bare RuAl(110), surface Ru atom (bonded to H, 6 Al and 4 Ru, and to C and Zn of the adsorbate; 0.2 Å above the adsorbate-free surface's top heavy atom; one of 2 alike) beside intact adsorbed ZnEt2, coverage 1.00 per nm² by RPBE ΔSCF on r2SCAN+rVV10 geometries (remark: its lab check passed, but had no case like this; at best metastable, as a reacted form is lower) -> core-level Ru 3d5/2 binding-energy shift (relative to the substrate's own line) 0.26 eV